As3CoMn2 [No. 194]; r²SCAN; max. atomic moment 3.78 Bohr magnetons; magnetization 0.98 T; magnitude of the spin polarization at the Fermi level 59 %; energetic preference for ferromagnetism over the lowest-lying alternative ordering 44 meV per magnetic atom
Cu2HfS3 [No. 159]; r²SCAN; modulus of elasticity in shear 36 GPa; Young's modulus 95 GPa
Nb2O5 [P21/c]; r²SCAN; calculated energy band gap 2.7 eV; vs measured: Nb2O5 (amorphous): band gap 3.4 eV
GaN9Sc9 [No. 123]; r²SCAN (remark: the magnetic order is undecided); magnetic moment 0.0 μB per atom
YScO3 (yttrium scandate) [No. 73]; HSE06; calculated energy band gap 5.6 eV; vs measured: YScO3 (phase not stated): band gap 5.8 eV (film, co-sputtered on Ge)
As3Hf2K [No. 164], (01-13) slab; r2SCAN+rVV10; surface energy γ 0.8 J/m2
In2O4W [No. 19]; r2SCAN+rVV10; average volume per atom 19 Å³ per atom
GaO5ScZn2 [No. 194]; r²SCAN; crystallographic density D_x 5.27 g/cc; energy relative to competing phases 28 meV per atom; energy of cohesion 5.04 eV per atom
Mg2GeO4 (magnesium orthogermanate) [No. 62], (100) slab; r2SCAN+rVV10; surface energy γ 1.3 J/m2
LiNi5Sn3 [No. 63], (312) slab, spin polarisation off; r²SCAN; electron work function 3.8 eV
Al3CaY5 [No. 62]; r²SCAN; modulus of elasticity in shear 31 GPa; Young's modulus 77 GPa
AlAs2CsSe5 [No. 1]; r²SCAN; crystallographic density D_x 4.09 g/cc; energy relative to competing phases 10 meV per atom; energy of cohesion 3.21 eV per atom
Lu6Nb3C8 [P-31m]; r²SCAN; E_f -0.6 eV per atom
Ge2O6Si [No. 62]; HSE06; calculated E_g (direct) 5.43 eV
Na8Ca [I4/mmm], (100) surface; r²SCAN; surface energy γ 0.2 J/m2
Al2BeN4Th [No. 121]; r²SCAN; average volume per atom 12 Å³ per atom